First-principles data

With r2SCAN, we obtain for diffusion of interstitial Zn in CaF2 [Fm-3m] (path: the lowest for long-range travel, charge +2) (remark: not checked against measurements) an activation barrier for hopping of 2.07 eV.

With RPBE on r²SCAN geometries, we obtain for vacancy-mediated Pd diffusion in Ru2Al3 [I4/mmm] (occupying the Ru lattice site, associated with a missing Ru atom) (remark: not checked against measurements) a vacancy–solute binding energy, positive for attraction of 0.17 eV.